Simulation summary

- L12 Pt3In (space group Pm-3m): GGA-PBE min. optical phonon freq. at Γ (imag. as negative) 93.91 1/cm
- Li2Ga (space group Cmcm), (010)-plane biaxial strain: +0.5%: SCAN density of states N(E) averaged over approximately E_F ± 0.2 eV 0.226 states/eV per atom